Computed values

| crystal | symmetry | case | theory | remark | result |
|---|---|---|---|---|---|
| Al2O3-covered Al0.25Ga0.75N(0001) | - | O atom (bonded to 3 Al at 1.82 to 1.85 Å; 1.5 Å from the defect's centre; 3.7 Å into the amorphous Al2O3 from the interface at the Ga face (0001) of Al0.25Ga0.75N) at an O vacancy (charge +2; 2.7 Å into the amorphous Al2O3 from the interface at the Ga face (0001) of Al0.25Ga0.75N) in a stack | r²SCAN ΔSCF on HSE06 geometries | atoms' shifts narrowly missed their lab check; one small model of the interface; the glass has partly ordered | O 1s BE shift (reference: mean peak position inside the amorphous Al2O3, defect absent) 1.34 eV |
| non-crystalline In-Zn oxide of metal composition In:Zn = 1:2 | - | O atom (neighbours Zn at 1.96 Å (which has 4 O), Zn at 1.99 Å (4 O), In at 2.17 Å (6 O), In at 2.21 Å (5 O); 2.61 Å from the defect) at interstitial H (charge -1; as H on metal; nearest metals Zn at 1.8 Å, In at 2.0 Å, Zn at 2.8 Å, Zn at 3.0 Å and In at 3.0 Å) | r²SCAN ΔSCF | not checked against measurements; a learned potential made the glass; usually not the lowest form at this charge; without the cell's charged background, about 0.2 eV higher per unit of positive charge | ΔBE(O 1s) relative to the O mean in the defect-free film -0.55 eV |
| Ge(100)-p(2×2) (clean, buckled dimers) | - | O atom (in CH3O; bonded to C, and to Ge of the surface) of the adsorbed product of the step MeOH → OMe* + H* (MeOH dissociates at a bond to H), coverage = 0.78/nm2 | PBEsol ΔSCF on r²SCAN+rVV10 geometries | not checked against measurements; the product may have lower forms | shift in oxygen 1s binding energy from that of oxygen bonded to hydrogen and carbon in methanol vapour -3.31 eV |
| orthorhombic Hf0.5Zr0.5O2 sandwiched between W(001) electrodes with 6.0 additional O atoms/nm² | - | O atom (bonded to 1 W at 2.03 Å and 2 Zr at 2.12 to 2.15 Å; 3.1 Å from the defect's centre; 2.2 Å into the orthorhombic Hf0.5Zr0.5O2 from the electrode's outer plane that the polarization points towards) at N on O's site (in the electrode's outer plane that the polarization points towards) in a stack | r²SCAN ΔSCF | atoms' shifts narrowly missed their lab check; one small model of the interface; the stack has a lower, rebuilt form; includes a wider rearrangement of the stack; atoms move off their sites; the shift's zero is unsure by a few tenths of an eV | O 1s core-level shift vs. the average line 3–5.5 Å from the metal in pristine orthorhombic Hf0.5Zr0.5O2 -0.04 eV |
| hydroxylated anatase TiO2(001), with 4.7 terminal OH per nm² | - | O atom (in Cl2HOTi; bonded to H and Ti, and to Ti of the surface) of the adsorbed product of the step O-TiCl3* + H2O → O-TiCl2(OH)* + HCl (earlier: TiCl4 binds at O-H and loses Cl as HCl), coverage 0.78 per nm² | HSE06 ΔSCF on r²SCAN+rVV10 geometries | its lab check passed, but had no case like this; the real surface's full reconstruction is left out; the product may have lower forms | XPS chemical shift of O 1s from the substrate component 1.70 eV |
| (111) facet of Y2O3 in the bixbyite structure, hydroxylated to 3.1 bridging OH per nm² | - | O atom (in C5HF6O2; bonded to C, and to Y of the surface; one of 2 alike) of reacted hexafluoroacetylacetone (enol) (split into C5HF6O2 (on Y) and H (on O)), coverage = 0.52/nm2 | HSE06 ΔSCF on r²SCAN+rVV10 geometries | not checked against measurements; other products may be lower; less sure, as electrons probably drifted into a level that the hole pulls down | O 1s XPS binding-energy shift relative to O bonded to C in gaseous 1,1,1,5,5,5-hexafluoro-2,4-pentanedione -2.71 eV |
| non-crystalline Ga-Zn oxide of metal composition Ga:Zn = 1:5 | - | O atom (neighbours Ga at 1.97 Å (which has 4 O), Zn at 1.98 Å (3 O), Zn at 1.99 Å (4 O), Zn at 2.09 Å (3 O); 2.62 Å from the defect) at an O vacancy holding one H (charge +1; as H on metal; the missing O was bonded to 1 Ga and 3 Zn; nearest metals Ga at 1.8 Å, Zn at 2.0 Å, Zn at 2.5 Å, Zn at 2.7 Å and Ga at 3.2 Å) | HSE06 ΔSCF on r²SCAN geometries | not checked against measurements; a learned potential made the glass; without the cell's charged background, about 0.2 eV higher per unit of positive charge | ΔBE(O 1s) relative to the O mean in the defect-free film 0.91 eV |
| monoclinic HfO2(001) on amorphous SiO2 | - | O atom (bonded to 3 Si at 1.79 to 1.84 Å; 3.9 Å from the defect's centre; 4.8 Å into the amorphous SiO2 from the other interface) at an O vacancy (charge +2; 6.2 Å into the amorphous SiO2 from the interface) in a stack | HSE06 ΔSCF | atoms' shifts narrowly missed their lab check; one small model of the interface; includes a wider rearrangement of the stack; not converged with the cell's size | defect-induced shift in the O 1s binding energy of the same atom 2.45 eV |
| Al2O3 on (0001) 4H-SiC | - | O atom (bonded to 1 C at 1.44 Å and 1 Al at 1.74 Å with an angle of 139°; 2.5 Å from the defect's centre; 0.5 Å into the amorphous Al2O3 from the interface at the C face (000-1) of 4H-SiC) at an O vacancy (charge -2; 1.8 Å into the amorphous Al2O3 from the interface at the C face (000-1) of 4H-SiC) in a stack | HSE06 ΔSCF | atoms' shifts narrowly missed their lab check; one small model of the interface | O 1s BE shift (reference: mean peak position inside the amorphous Al2O3, defect absent) -1.31 eV |
| bare Cu(111) | - | O atom (in CO; bonded to C) of the adsorbed product of the step CoCp(CO)2 → Co(C5H5)(CO)* + CO*, coverage 1.14 per nm² | r²SCAN ΔSCF on r²SCAN+rVV10 geometries | not checked against measurements; not fully relaxed in its magnetic state; the product may have lower forms | EB(O 1s) plus adsorbate-free surface work function, minus EB of O bonded to C in gaseous CoCp(CO)2 -2.77 eV; initial-state part of the O 1s shift (relative to O bonded to C in gaseous CoCp(CO)2, after adding the adsorbate-free surface's work function) 0.65 eV; final-state (screening) part of the O 1s shift (relative to O bonded to C in gaseous CoCp(CO)2, after adding the adsorbate-free surface's work function) -3.42 eV |
| ZrO2/SiO2 on Si(001) | - | added O atom (bonded to 3 Zr at 2.03 to 2.30 Å; 3.2 Å into the amorphous ZrO2 from the SiO2/ZrO2 interface nearest the channel's lower face) at interstitial O (charge -2; 3.2 Å into the amorphous ZrO2 from the SiO2/ZrO2 interface nearest the channel's lower face) in a stack | PBEsol ΔSCF on HSE06 geometries | atoms' shifts narrowly missed their lab check; one small model of the interface; includes a wider rearrangement of the stack; includes this model's interface dipole | O 1s binding energy shift with respect to the average peak position within the amorphous SiO2 on top of the channel without the defect -1.87 eV; O 1s shift, initial-state part, relative to the mean line inside the defect-free amorphous SiO2 on the upper face of the channel -0.31 eV; final-state contribution to the O 1s core-level shift, referenced to the mean line in the defect-free amorphous SiO2 on the channel's upper face -1.56 eV |
| La-doped HfO2/SiO2 on Si(001) | - | O atom (bonded to 2 Hf at 2.00 to 2.01 Å and 1 La at 2.32 Å; 4.9 Å from the defect's centre; 2.3 Å into the amorphous HfO2 from the SiO2/HfO2 interface nearest the channel's upper face) at an O vacancy with added H (charge +1; at the SiO2/HfO2 interface nearest the channel's upper face) in a stack | r²SCAN ΔSCF on HSE06 geometries | atoms' shifts narrowly missed their lab check; one small model of the interface; includes a wider rearrangement of the stack; atoms move off their sites | defect-induced shift in the O 1s binding energy of the same atom 0.06 eV |
| amorphous indium gallium zinc oxide with an atomic ratio of In:Ga:Zn = 3:1:1 | - | O atom (neighbours Ga at 1.85 Å (which has 4 O), Ga at 1.87 Å (4 O), In at 2.12 Å (5 O); 2.42 Å from the defect) at an O vacancy (charge +2; the missing O was bonded to 2 In and 1 Ga; nearest metals Ga at 2.1 Å, In at 2.2 Å, In at 2.3 Å, In at 3.2 Å and Zn at 3.3 Å) | HSE06 ΔSCF on r²SCAN geometries | not checked against measurements; a learned potential made the glass; includes a lasting rearrangement of the glass; without the cell's charged background, about 0.2 eV higher per unit of positive charge | ΔBE(O 1s) relative to the O mean in the defect-free film 0.69 eV |
| HfO2/SiO2 on (001) Si0.5Ge0.5 coherently strained to silicon | - | O atom (bonded to 2 Si at 1.61 Å with an angle of 146°; 2.5 Å into the amorphous SiO2 from the Si0.5Ge0.5/SiO2 interface at the channel's upper face) in a stack | r²SCAN ΔSCF on HSE06 geometries | atoms' shifts narrowly missed their lab check; one small model of the interface; the alloy is an ordered stand-in | ΔEB(O 1s) relative to the average inside the amorphous SiO2 on the upper channel face -0.04 eV |
| α-quartz SiO2 | P3221 | B on Si's site next to interstitial Cu, charge 0, atom: O with 1 B at 1.52 Å, 1 Si at 1.62 Å and 1 Cu at 2.04 Å, 1.5 Å from the defect | HSE06 ΔSCF on r²SCAN geometries | such values missed their lab check | O 1s core-electron binding energy shift (ΔCEBE) relative to the pristine lattice -0.62 eV |
| amorphous HfO2 between Pt(111) electrodes | - | O atom (bonded to 3 Hf at 2.00 to 2.15 Å; 2.8 Å from the defect's centre; 3.1 Å into the amorphous HfO2 from the electrode's outer plane) at interstitial N (0.9 Å outside the electrode's outer plane) in a stack | LAK ΔSCF on r²SCAN geometries | atoms' shifts narrowly missed their lab check; one small model of the interface; the stack has a lower, rebuilt form; the shift's zero is unsure by a few tenths of an eV | ΔEB(O 1s) relative to the mean EB 3 to 5.5 Å from the metal in amorphous HfO2 without the defect -0.33 eV |
| SiO2 on (11-20) 4H-SiC | - | O atom (bonded to 3 Si at 1.79 to 1.84 Å; 0.3 Å from the defect's centre; 1.0 Å into the 4H-SiC from the interface) at a C vacancy (charge +2; 0.8 Å into the 4H-SiC from the interface) in a stack | r²SCAN ΔSCF on HSE06 geometries | atoms' shifts narrowly missed their lab check; one small model of the interface; atoms move off their sites | defect-induced shift in the O 1s binding energy of the same atom 2.71 eV |
| alpha-quartz GeO2 | P3121 | N on O's site next to N on O's site, charge 0, atom: O with 2 Ge at 1.77 Å, 2.4 Å from the defect | r²SCAN ΔSCF | such values missed their lab check | O 1s core-electron binding energy shift (ΔCEBE) relative to the pristine lattice 0.15 eV; initial-state contribution to the O 1s core-level shift relative to the perfect crystal 0.27 eV; ΔEB(O 1s) due to final-state effects (vs. the pristine host) -0.12 eV |
| non-crystalline In-Ga oxide of metal composition In:Ga = 1:2 | - | O atom (neighbours Ga at 1.83 Å (which has 4 O), In at 2.10 Å (5 O), In at 2.26 Å (5 O)), quenched, defect-free, sample ID 4 | HSE06 ΔSCF on r²SCAN geometries | not checked against measurements; a learned potential made the glass | ΔBE(O 1s) relative to the O mean in the defect-free film 0.16 eV |
| amorphous HfO2 film on amorphous In3GaZn2O8 | - | O atom (bonded to 1 Ga at 1.94 Å, 2 In at 2.20 to 2.24 Å and 1 Hf at 2.37 Å; 4.3 Å from the defect's centre; 1.1 Å into the amorphous In3GaZn2O8 from the interface) at an O vacancy (charge +2; 0.5 Å into the amorphous In3GaZn2O8 from the interface) in a stack | HSE06 ΔSCF | atoms' shifts narrowly missed their lab check; one small model of the interface; includes a wider rearrangement of the stack | O 1s BE shift (reference: mean peak position inside the amorphous In3GaZn2O8, defect absent) 0.73 eV |
| non-crystalline In-Ga oxide of metal composition In:Ga = 2:1 | - | O atom (neighbours Ga at 1.89 Å (which has 5 O), Ga at 1.98 Å (5 O), In at 2.12 Å (5 O)), quenched, defect-free, sample ID 6 | HSE06 ΔSCF on r²SCAN geometries | not checked against measurements; a learned potential made the glass | ΔBE(O 1s) relative to the O mean in the defect-free film -0.04 eV |
| monoclinic HfO2 | P21/c | Si on Hf's site next to interstitial Cu, charge -1, atom: O with 1 Si at 1.69 Å and 2 Hf at 2.09 to 2.15 Å, 1.7 Å from the defect | r²SCAN ΔSCF | such values missed their lab check | O 1s core-level shift relative to the same site in the perfect crystal 0.55 eV; O 1s core-level binding energy shift relative to the average over O sites in the perfect crystal 0.30 eV; initial-state O 1s binding-energy shift with respect to the corresponding site in the pristine crystal 0.33 eV; screening contribution to the O 1s binding-energy shift with respect to the corresponding site in the pristine crystal 0.22 eV |
| amorphous In-Ga-Zn oxide (In:Ga:Zn = 2:1:1) | - | O atom (of those within 4 Å) whose 1s level changes most at an O vacancy (charge 0) | HSE06 ΔSCF on r²SCAN geometries | not checked against measurements; a learned potential made the glass; some sites may ionize in a larger cell; some sites include a lasting rearrangement of the glass | site-averaged O 1s CLS in 3-fold indium coordination (3 sites, site BE minus mean O BE in the defect-free film) -0.32 eV; O 1s core-level shift (CLS) from the mean O 1s binding energy of the defect-free film, averaged over the 3 sites with 3 In and 1 Zn nearest neighbours -0.12 eV; site-averaged O 1s CLS in 4-fold indium coordination (3 sites, site BE minus mean O BE in the defect-free film) 0.09 eV; mean O 1s core-level binding-energy shift over the 3 sites bonded to 1 In, 1 Ga and 2 Zn (relative to the O mean in the defect-free film) 0.12 eV |
| a-Ta2O5 (4.7 OH/nm²) | - | O atom (in C8H20N2OTa; bonded to H and Ta) of the adsorbed product of the step O-Ta(NtBu)(NEt2)2* + H2O → O-Ta(NtBu)(NEt2)(OH)* + HNEt2 (earlier: Ta(NtBu)(NEt2)3 binds at O-H and loses NEt2 as HNEt2), coverage = 0.79/nm2 | r²SCAN ΔSCF on r²SCAN+rVV10 geometries | not checked against measurements; one small patch, and a learned potential made the glass; the surface is metastable, as it has a lower form; the product may have lower forms | O 1s chemical shift referenced to the oxygen atom bonded to 2 H in the free H2O molecule -2.95 eV; O 1s CLS in the initial-state approximation, relative to O bonded to 2 H in an isolated H2O molecule 0.05 eV; screening contribution to the O 1s binding energy shift with respect to O bound to 2 H atoms in gaseous H2O -3.00 eV |
| hydroxylated hexagonal La2O3(0001) surface at a coverage of 10.0 OH nm⁻² | - | O atom (in CHO2; bonded to C, and to La of the surface; accepting an H bond from O) of the adsorbed product of the step OH* + HCOOH → O2CH* + H2O, coverage = 0.83/nm2 | r²SCAN ΔSCF on r²SCAN+rVV10 geometries | not checked against measurements; one of several forms of this termination; the surface is metastable, as it has a lower form; the product may have lower forms; a little less sure, as it converged slowly | O 1s binding energy shift relative to O bonded to C in gas-phase HCOOH -2.98 eV; core-hole screening part of the O 1s CLS relative to O bonded to C in an isolated HCOOH molecule -1.98 eV |
| SiO2 on GaN(1-100) | - | O atom (bonded to 1 H at 0.97 Å, 1 Si at 1.67 Å and 1 Ga at 2.05 Å; bonded to the added H; 1.0 Å into the amorphous SiO2 from the interface) at an N vacancy with added 2 H (charge +3; 0.3 Å into the amorphous SiO2 from the interface) in a stack | r²SCAN ΔSCF on HSE06 geometries | atoms' shifts narrowly missed their lab check; one small model of the interface; atoms move off their sites; the passivant doesn't stay bonded at the defect; a lower structure may be missing | defect-induced shift in the O 1s binding energy of the same atom 4.51 eV |
| bixbyite indium(III) oxide | Ia-3, no. 206 | In-site Zn paired with In-site Zn, charge 0, on the In site with 6 O at 2.13 to 2.23 Å, atom: O with 1 O at 1.52 Å, 1 Zn at 2.06 Å and 2 In at 2.43 to 2.45 Å, 2.1 Å from the defect | PBEsol ΔSCF on r²SCAN geometries | such values missed their lab check; less sure, as charge may have moved towards the hole | O 1s core-electron binding energy shift (ΔCEBE) relative to the pristine lattice 1.88 eV |
| amorphous Al2O3 on amorphous In3GaZn2O8 | - | O atom (bonded to 1 H at 0.97 Å and 2 In at 2.10 to 2.15 Å; bonded to the added H; 1.1 Å into the amorphous In3GaZn2O8 from the interface) at an O vacancy with added 2 H (charge +4; 2.3 Å into the amorphous In3GaZn2O8 from the interface) in a stack | PBEsol ΔSCF on HSE06 geometries | atoms' shifts narrowly missed their lab check; one small model of the interface; includes a wider rearrangement of the stack; an unsure alignment; the passivant doesn't stay bonded at the defect; the defect has rebonded away from its first site | defect-induced shift in the O 1s binding energy of the same atom 2.57 eV; O 1s core-level shift in the initial-state approximation, with respect to the same atom in the absence of the defect 2.20 eV; final-state contribution to the O 1s core-level shift relative to the same atom without the defect 0.37 eV |
| amorphous ZrO2 on amorphous Al2O3 | - | O atom (bonded to 3 Zr at 2.12 to 2.21 Å; 1.9 Å from the defect's centre; 3.3 Å into the amorphous ZrO2 from the interface) at an O vacancy (charge 0; 4.2 Å into the amorphous ZrO2 from the interface) in a stack | PBEsol ΔSCF on HSE06 geometries | atoms' shifts narrowly missed their lab check; one small model of the interface; includes a wider rearrangement of the stack | O 1s BE shift (reference: mean peak position inside the amorphous ZrO2, defect absent) -0.56 eV; initial-state contribution to the O 1s core-level shift relative to the mean line position inside defect-free amorphous ZrO2 -0.34 eV; O 1s binding energy shift arising from final-state effects, relative to the average line inside the amorphous ZrO2 in the absence of the defect -0.22 eV |
| amorphous Ga-Zn oxide (Ga:Zn = 1:2) | - | O atom (neighbours Ga at 1.85 Å (which has 4 O), Zn at 2.02 Å (4 O), Zn at 2.07 Å (4 O), Zn at 2.15 Å (5 O)), defect-free, quenched sample 3 | HSE06 ΔSCF on r²SCAN geometries | not checked against measurements; a learned potential made the glass | ΔBE(O 1s) relative to the O mean in the defect-free film 0.11 eV |
| monoclinic ZrO2(-111) hydroxylated to 4.5 bridged OH groups/nm² | - | O atom (bonded to P, and to Zr of the surface) of intact adsorbed BuPO3H2, coverage = 0.75/nm2 | HSE06 ΔSCF on r²SCAN+rVV10 geometries | not checked against measurements; at best metastable, as a reacted form is lower | core-level O 1s binding-energy shift (relative to O bonded to P in gaseous BuPO3H2) -0.73 eV |
| o-Hf0.5Zr0.5O2(100) on a-Al2O3 | - | O atom (bonded to 2 Al at 1.85 to 1.94 Å, 1 Hf at 2.29 Å and 1 Zr at 2.34 Å; 2.4 Å from the defect's centre; 0.3 Å into the amorphous Al2O3 from the interface) at an O vacancy (charge 0; at the interface) in a stack | r²SCAN ΔSCF on HSE06 geometries | atoms' shifts narrowly missed their lab check; one small model of the interface; the alloy is an ordered stand-in; includes this model's interface dipole | O 1s BE shift with respect to the mean line of pristine o-Hf0.5Zr0.5O2 0.28 eV |